DFT results

crystal & case & method & remark & ¹¹⁵In NQCC (C_Q) [MHz] \\
\hline
amorphous phase of In-Ga-Zn-O with 1:4:1 cation stoichiometry & In atom (bonded to 5 O at 2.03 to 2.27 Å) (the higher in coupling of 2 such), defect-free, quenched sample 2 & r2SCAN with semicore states & such values missed their lab check, which had only other elements; a learned potential made the glass & -286 \\